Within vdW-DF-cx, a film with its surfaces parallel to the (11-20) planes of intermetallic Ba2AuCu (thickness ≈ 9 Å) is found to have an average DOS within approximately ±0.2 eV of the Fermi level of 0.505 states/eV per atom.